Calculated properties

* gas-phase protolysis Al(CH3CH(CH3)O)(CH3)2 + CH3C(O)OH → Al(CH3CH(CH3)O)(CH3C(O)O)(CH3) + CH4: PBE0-D3(BJ)//ωB97X-D3(BJ) molar reaction enthalpy ΔrH at T = 298 K -206.4 kJ mol⁻¹